- N on O's site in amorphous In-Ga-Zn oxide (In:Ga:Zn = 2:1:1), charge -1, as a nitride ion, with N bonded to Zn at 1.90 Å, Zn at 1.95 Å, In at 2.10 Å, In at 2.12 Å: r2SCAN meta-GGA (remark: a learned potential made the glass) highest harmonic wavenumber of the defect's atoms, with the host held 692 cm-1, Bader charge of that N -1.53 e